{"formula": "hexagonal BaAu2Al3", "sg": "P6/mmm", "xc": "PET-OMAD-S (machine-learned potential)", "shear modulus (Hill average) [GPa]": 35.87, "Young's modulus (Hill average) [GPa]": 92.87, "elastic constant C11 [GPa]": 109.8, "elastic constant C12 [GPa]": 37.28, "elastic constant C13 [GPa]": 64.43, "elastic constant C33 [GPa]": 150.6}